Calculated properties

* the gas-phase dissociative ionization e⁻ + CF2ClI → CF2I + Cl⁺ + 2 e⁻: ωB97M-V//ωB97X-D3(BJ) thermochemical threshold energy at 0 K 16.41 eV
* the gas-phase dissociation GaH3 → GaH2 + H: B2GP-PLYP-D3(BJ)//ωB97X-D3(BJ) (remark: not checked against measurements) bond dissociation energy at 0 K 3.36 eV